First-principles data

With DFT-LDA, we obtain for hexagonal MoSe₂ (P6̄m2) a directional harmonic mean hole mass ⟨1/m_h*⟩⁻¹ of 1.182 mₑ. Experimentally, MoSe2 (phase not stated) has a hole mass of 0.67 m_e (monolayer, spin-resolved, lighter of two spin-split valence bands).

Calculations on C8H10P2 (P21/c) with r²SCAN+D3(BJ) (remark: doubtful) yield a directional harmonic mean hole mass ⟨1/m_h*⟩⁻¹ of 3.522 mₑ.

With r2SCAN meta-GGA, we obtain for Pb3CdSeTe3 (Cm) a directional harmonic mean hole mass ⟨1/m_h*⟩⁻¹ of 0.272 mₑ.

Calculations on tetragonal Ba₄Hf₃Se₁₀ (I4/mmm) with r2SCAN meta-GGA yield a directional harmonic mean hole mass ⟨1/m_h*⟩⁻¹ of 0.675 mₑ.

Calculations on tetragonal K₂HfBr₅I (I4mm) with rev-vdW-DF2 (remark: doubtful) yield a directional harmonic mean hole mass ⟨1/m_h*⟩⁻¹ of 0.879 mₑ.

Calculations on monoclinic Cd₄Se₃Te (Cm) (ε_biax = +2.4% in the (100) plane) with r2SCAN meta-GGA yield a directional harmonic mean hole mass ⟨1/m_h*⟩⁻¹ of 0.243 mₑ, an E(ε) − E(0) of 7.834 meV atom⁻¹ and an average of the two in-plane principal stresses (tension taken as positive) of 1.809 GPa.

Calculations on tetragonal Rb₂AgAuH₆ (I4/mmm) with DFT-LDA yield a directional harmonic mean hole mass ⟨1/m_h*⟩⁻¹ of 0.298 mₑ.

With DFT-LDA, we obtain for rhombohedral NaBrF₆ (R3̄m) a directional harmonic mean hole mass ⟨1/m_h*⟩⁻¹ of 1.397 mₑ.

With DFT (PBEsol), we obtain for LiBSe2 (I-42d) (-1.5% uniaxial strain along [001]) a directional harmonic mean hole mass ⟨1/m_h*⟩⁻¹ of 0.361 mₑ, a 50th-percentile optical transition energy of 5.756 eV, an E(ε) − E(0) of 0.469 meV atom⁻¹ and a uniaxial stress σ (positive in tension) of -0.461 GPa.

With r²SCAN+D3(BJ), we obtain for triclinic C₁₀H₃Br₂Cl₂IN₂ (P1) (at 1 gigapascals) (remark: doubtful) a directional harmonic mean hole mass ⟨1/m_h*⟩⁻¹ of 7.110 mₑ.

With r2SCAN meta-GGA, we obtain for triclinic Y₂SnTe₄ (P1̄) (P1̄-ordered) (remark: doubtful) a directional harmonic mean hole mass ⟨1/m_h*⟩⁻¹ of 0.553 mₑ.

Calculations on Bi4As2S3 (P-3m1) with rVV10 yield a directional harmonic mean hole mass ⟨1/m_h*⟩⁻¹ of 0.210 mₑ, a Voigt–Reuss–Hill shear modulus of 27.59 GPa, an aggregate Young's modulus Y (VRH) of 68.65 GPa, a C11 of 100.2 GPa and a C12 of 27.59 GPa.